DFT results

double perovskite Cs2AgInF6 (space group Fm-3m) by r2SCAN => electrons per atom (filled shells, Cs 5p) 5.9, band centre from the valence band top (filled shells, Cs 5p) -6.69 eV, electrons per atom (filled shells, Ag 4d) 10, band centre from the valence band top (filled shells, Ag 4d) -0.79 eV, electrons per atom (filled shells, In 5s) 0.4, band centre from the valence band top (filled shells, In 5s) -6.19 eV